Calculated properties

Formula & Space group & System & Functional & Result \\
\hline
trigonal V₂Nb₃TaN₆ & P3m1 & +1.5% biaxial strain in the (0001) plane, other dimensions held & r²SCAN & average nearest-neighbour interatomic distance 2.188 angstrom; distance from tantalum to the closest atom in its first coordination shell 2.222 angstrom; longest Ta–X distance (X = first-shell neighbor) 2.224 angstrom \\
trigonal GaB₅N₅As & P3m1 & - & r2SCAN+rVV10 & atomic volume 9.5 A^3/atom \\